| compound | space group | theory | remark | mixing energy relative to La4SbTe2Se and La4SbTe2S in the P2/m structure [meV per atom] |
|---|---|---|---|---|
| La8Sb2Te4SeS | C2/m | DFT-LDA | doubtful: it includes the strain energy of another functional's geometry | 0.200 |